Computed values

At the r²SCAN level, TaVAl2 (I4/mmm) shows an interband part of Im ε(ω) at a photon energy of 3 eV of 15 and an interband part of Im ε(ω) at a photon energy of 5 eV of 10.
According to r²SCAN, Sc2ZrN3 (P-3m1) has an interband part of Im ε(ω) at a photon energy of 0.5 eV of 4.1, an interband part of Im ε(ω) at a photon energy of 0.75 eV of 39, an interband part of Im ε(ω) at a photon energy of 1 eV of 8.4, an interband part of Im ε(ω) at a photon energy of 1.25 eV of 3.3, an interband part of Im ε(ω) at a photon energy of 1.5 eV of 1.6 and an interband part of Im ε(ω) at a photon energy of 2 eV of 0.52.
At the r²SCAN level, Ir3ZnAl2 (P4/mmm) shows an interband part of Im ε(ω) at a photon energy of 0.5 eV of 36, an interband part of Im ε(ω) at a photon energy of 0.75 eV of 20, an interband part of Im ε(ω) at a photon energy of 1 eV of 9.4, an interband part of Im ε(ω) at a photon energy of 1.25 eV of 8.2, an interband part of Im ε(ω) at a photon energy of 1.5 eV of 10 and an interband part of Im ε(ω) at a photon energy of 2 eV of 13.
At the r²SCAN level, TiTa3Al2C2 (P3m1) shows an interband part of Im ε(ω) at a photon energy of 3 eV of 17 and an interband part of Im ε(ω) at a photon energy of 5 eV of 10.
According to r²SCAN, YScZn2 (P4/mmm) has an interband part of Im ε(ω) at a photon energy of 3 eV of 13 and an interband part of Im ε(ω) at a photon energy of 5 eV of 4.9.
According to r²SCAN, La3Pd2Si2N3 (I4/mmm) has an interband part of Im ε(ω) at a photon energy of 3 eV of 6.2 and an interband part of Im ε(ω) at a photon energy of 5 eV of 5.9.
According to r²SCAN, YbAg2 (Imma) has an interband part of Im ε(ω) at a photon energy of 3 eV of 3.9 and an interband part of Im ε(ω) at a photon energy of 5 eV of 4.2.
According to r²SCAN, BaCaCu2Ga2 (P-3m1) has an interband part of Im ε(ω) at a photon energy of 3 eV of 4.4 and an interband part of Im ε(ω) at a photon energy of 5 eV of 4.9.
According to r²SCAN, La2MgZn4Ga3 (P-4m2) has an interband part of Im ε(ω) at a photon energy of 0.5 eV of 50, an interband part of Im ε(ω) at a photon energy of 0.75 eV of 34, an interband part of Im ε(ω) at a photon energy of 1 eV of 24, an interband part of Im ε(ω) at a photon energy of 1.25 eV of 24, an interband part of Im ε(ω) at a photon energy of 1.5 eV of 23 and an interband part of Im ε(ω) at a photon energy of 2 eV of 23.
According to r²SCAN, Ca8Pd2In (C2/m) has an interband part of Im ε(ω) at a photon energy of 0.5 eV of 62, an interband part of Im ε(ω) at a photon energy of 0.75 eV of 45, an interband part of Im ε(ω) at a photon energy of 1 eV of 36, an interband part of Im ε(ω) at a photon energy of 1.25 eV of 24, an interband part of Im ε(ω) at a photon energy of 1.5 eV of 18 and an interband part of Im ε(ω) at a photon energy of 2 eV of 8.4.
According to r²SCAN, Co4Zn3 (I4/mmm) has an interband part of Im ε(ω) at a photon energy of 0.5 eV of 53, an interband part of Im ε(ω) at a photon energy of 0.75 eV of 38, an interband part of Im ε(ω) at a photon energy of 1 eV of 26, an interband part of Im ε(ω) at a photon energy of 1.25 eV of 25, an interband part of Im ε(ω) at a photon energy of 1.5 eV of 26 and an interband part of Im ε(ω) at a photon energy of 2 eV of 22.
At the r²SCAN level, CuSnSbS4 (Imma) shows an interband part of Im ε(ω) at a photon energy of 3 eV of 13 and an interband part of Im ε(ω) at a photon energy of 5 eV of 11.
At the r²SCAN level, Mg4Pt5Al (P4/mmm) shows an interband part of Im ε(ω) at a photon energy of 3 eV of 11 and an interband part of Im ε(ω) at a photon energy of 5 eV of 4.9.
According to r²SCAN, WMo3 (Cmmm) has an interband part of Im ε(ω) at a photon energy of 0.5 eV of 15, an interband part of Im ε(ω) at a photon energy of 0.75 eV of 21, an interband part of Im ε(ω) at a photon energy of 1 eV of 21, an interband part of Im ε(ω) at a photon energy of 1.25 eV of 18, an interband part of Im ε(ω) at a photon energy of 1.5 eV of 20 and an interband part of Im ε(ω) at a photon energy of 2 eV of 30.
According to r²SCAN, FePtAl2 (Fm-3m) has an interband part of Im ε(ω) at a photon energy of 0.5 eV of 51, an interband part of Im ε(ω) at a photon energy of 0.75 eV of 45, an interband part of Im ε(ω) at a photon energy of 1 eV of 38, an interband part of Im ε(ω) at a photon energy of 1.25 eV of 33, an interband part of Im ε(ω) at a photon energy of 1.5 eV of 28 and an interband part of Im ε(ω) at a photon energy of 2 eV of 22.
At the r²SCAN level, U2PN2 (P-3m1) shows an interband part of Im ε(ω) at a photon energy of 3 eV of 13 and an interband part of Im ε(ω) at a photon energy of 5 eV of 7.1.
According to r²SCAN, Cu5GaAl2 (I4/mmm) has an interband part of Im ε(ω) at a photon energy of 3 eV of 16 and an interband part of Im ε(ω) at a photon energy of 5 eV of 6.4.
According to r²SCAN, Lu3BC3 (Cmcm) has an interband part of Im ε(ω) at a photon energy of 0.5 eV of 6.1, an interband part of Im ε(ω) at a photon energy of 0.75 eV of 5.2, an interband part of Im ε(ω) at a photon energy of 1 eV of 6.6, an interband part of Im ε(ω) at a photon energy of 1.25 eV of 9.6, an interband part of Im ε(ω) at a photon energy of 1.5 eV of 12 and an interband part of Im ε(ω) at a photon energy of 2 eV of 9.6.
At the r²SCAN level, Y2Au4ZnAl3 (P-4m2) shows an interband part of Im ε(ω) at a photon energy of 0.5 eV of 81, an interband part of Im ε(ω) at a photon energy of 0.75 eV of 41, an interband part of Im ε(ω) at a photon energy of 1 eV of 25, an interband part of Im ε(ω) at a photon energy of 1.25 eV of 24, an interband part of Im ε(ω) at a photon energy of 1.5 eV of 20 and an interband part of Im ε(ω) at a photon energy of 2 eV of 8.7.
According to r2SCAN+rVV10, GeI3Br4 (Amm2) has an interband part of Im ε(ω) at a photon energy of 3 eV of 9.8 and an interband part of Im ε(ω) at a photon energy of 5 eV of 0.36.
At the r²SCAN level, Sc3NiIr2Sn3 (P-62m) shows an interband part of Im ε(ω) at a photon energy of 3 eV of 20 and an interband part of Im ε(ω) at a photon energy of 5 eV of 11.
At the r²SCAN level, HfTaCN (R3m) shows an interband part of Im ε(ω) at a photon energy of 3 eV of 3.6 and an interband part of Im ε(ω) at a photon energy of 5 eV of 7.3.
At the r²SCAN level, TbRhIn (P-62m) shows an interband part of Im ε(ω) at a photon energy of 3 eV of 15 and an interband part of Im ε(ω) at a photon energy of 5 eV of 7.6.
According to r²SCAN, ZrSnSb (P4/nmm) has an interband part of Im ε(ω) at a photon energy of 0.5 eV of 18, an interband part of Im ε(ω) at a photon energy of 0.75 eV of 19, an interband part of Im ε(ω) at a photon energy of 1 eV of 15, an interband part of Im ε(ω) at a photon energy of 1.25 eV of 14, an interband part of Im ε(ω) at a photon energy of 1.5 eV of 13 and an interband part of Im ε(ω) at a photon energy of 2 eV of 17.
According to r²SCAN, Ag2TeS (C2) has an interband part of Im ε(ω) at a photon energy of 3 eV of 3.2 and an interband part of Im ε(ω) at a photon energy of 5 eV of 8.1.
At the r²SCAN level, Au2NiAl (P4mm) shows an interband part of Im ε(ω) at a photon energy of 3 eV of 9.5 and an interband part of Im ε(ω) at a photon energy of 5 eV of 6.3.
According to r²SCAN, HfCuAu4 (C2/m) has an interband part of Im ε(ω) at a photon energy of 0.5 eV of 50, an interband part of Im ε(ω) at a photon energy of 0.75 eV of 29, an interband part of Im ε(ω) at a photon energy of 1 eV of 18, an interband part of Im ε(ω) at a photon energy of 1.25 eV of 14, an interband part of Im ε(ω) at a photon energy of 1.5 eV of 12 and an interband part of Im ε(ω) at a photon energy of 2 eV of 12.
At the r²SCAN level, ScWC2 (R-3m) shows an interband part of Im ε(ω) at a photon energy of 3 eV of 12 and an interband part of Im ε(ω) at a photon energy of 5 eV of 11.
According to r²SCAN, Hf2V3Ge (P63/mmc) has an interband part of Im ε(ω) at a photon energy of 0.5 eV of 70, an interband part of Im ε(ω) at a photon energy of 0.75 eV of 55, an interband part of Im ε(ω) at a photon energy of 1 eV of 46, an interband part of Im ε(ω) at a photon energy of 1.25 eV of 38, an interband part of Im ε(ω) at a photon energy of 1.5 eV of 30 and an interband part of Im ε(ω) at a photon energy of 2 eV of 21.
At the r²SCAN level, SrCa2Pd8Pt (R-3m) shows an interband part of Im ε(ω) at a photon energy of 3 eV of 9.3 and an interband part of Im ε(ω) at a photon energy of 5 eV of 5.0.
At the r²SCAN level, Pd2PtAg (R-3m) shows an interband part of Im ε(ω) at a photon energy of 0.5 eV of 88, an interband part of Im ε(ω) at a photon energy of 0.75 eV of 54, an interband part of Im ε(ω) at a photon energy of 1 eV of 34, an interband part of Im ε(ω) at a photon energy of 1.25 eV of 27, an interband part of Im ε(ω) at a photon energy of 1.5 eV of 24 and an interband part of Im ε(ω) at a photon energy of 2 eV of 17.
According to r²SCAN, NiPtCu (I4mm) has an interband part of Im ε(ω) at a photon energy of 0.5 eV of 80, an interband part of Im ε(ω) at a photon energy of 0.75 eV of 53, an interband part of Im ε(ω) at a photon energy of 1 eV of 46, an interband part of Im ε(ω) at a photon energy of 1.25 eV of 35, an interband part of Im ε(ω) at a photon energy of 1.5 eV of 27 and an interband part of Im ε(ω) at a photon energy of 2 eV of 22.